Q: What does DFT (r2SCAN) give for O3 S1 Zn4 (I4̄2m)?
A: The direction-averaged hole mass mh (harmonic mean) is 0.483 m₀.

Q: What does DFT (r2SCAN) give for Ba1 Cd2 Rb2 S4 (C2/m) (at the lattice parameters of Cs₂BaCd₂S₄) (remark: doubtful)?
A: The direction-averaged hole mass mh (harmonic mean) is 1.320 m₀.

Q: What does DFT-PBEsol give for As3 Br2 Na1 O4 (Amm2) (remark: doubtful)?
A: The direction-averaged hole mass mh (harmonic mean) is 1.300 m₀.

Q: What does DFT-PBEsol give for BaBiSbB2O7 (R3)?
A: The direction-averaged hole mass mh (harmonic mean) is 1.186 m₀.